First-principles data

Task: estimate the DFT-r2SCAN result for Ba2CuO3 [Immm] (+3.6% (001) biaxial strain).
Answer: lattice parameter along the a axis 3.934 Å, lattice parameter b 4.264 Å, lattice parameter c 12.74 Å, mass density 5.999 g/cm³, average nearest-neighbor distance 2.179 Å and minimum first-shell distance around O 1.895 Å

Q: What does MACE-MPA-0 (machine-learned potential) give for Ag4InSc5 [P4/mmm]?
A: The ΔH_f is -0.3 eV per atom.

Q: What does EAM (force field) give for Al5Fe4Ni [P4/mmm]?
A: The modulus of rigidity (Hill average) is 37.02 GPa, the VRH Young's modulus is 96.61 GPa, the elastic stiffness coefficient c11 is 104.3 GPa, the elastic stiffness coefficient c12 is 72.09 GPa, the elastic stiffness coefficient c13 is 71.86 GPa and the elastic stiffness coefficient c33 is 103.0 GPa.

Task: estimate the DFT-PBEsol result for TlAt [Fm-3m].
Answer: bulk modulus B_0 18 GPa

When unstrained Fe (α, Im-3m) is measured, the ordered moment is 2.175 μB (for Fe, 300 K, spin moment).
Task: estimate the DFT-r2SCAN result for bcc Fe [Im-3m] (+3% biaxial strain in the (110) plane, other dimensions held).
Answer: density of states within about 0.2 eV of the Fermi energy 0.691 states/eV per atom, average Fermi velocity 4.954 10⁵ m/s, near-E_F spin polarization -66.67 % and largest on-site spin moment 2.878 μ_B

Task: estimate the DFT-HSE06 result for NbCr4Al3 [P4/mmm].
Answer: ΔH_f 0.0 eV per atom

Q: What does DFT-r2SCAN give for Al3AsTe4Zn [P1] (remark: doubtful)?
A: The m_e* is 0.37 mₑ.

Q: What does PET-OMat-S (machine-learned potential) give for Cr2N5TiW2 [P3m1] (P3m1-ordered, unlike-pair fraction 5%)?
A: The Debye temperature from elastic wave velocities is 519.2 K.